Computed values

We ran HSE06 on BaCaTe4 (I422) and found that its calculated band gap is 0.92 eV.
When ordered HgTe0.25Se0.75 (Pmn2_1) is calculated with HSE06, the calculated band gap is 0.00 eV.